According to DFT-r2SCAN, Zr2TiAs2 in P4/mbm has a mean atoms-in-molecules (AIM) charge on Zr of 1.27 e, a mean atoms-in-molecules (AIM) charge on Ti of 0.90 e and a mean atoms-in-molecules (AIM) charge on As of -1.72 e.